Computed values

V2Mo3 in R-3m / r2SCAN / unit-cell parameter a: 4.338 Å / lattice constant c: 13.45 Å / theoretical density: 8.861 g/cm³ / average nearest-neighbor distance: 2.652 Å
Al4SiO8 in C2/m, -2.4% biaxial strain in the (001) plane / HSE06 / atomic volume: 9.2 Å³ per atom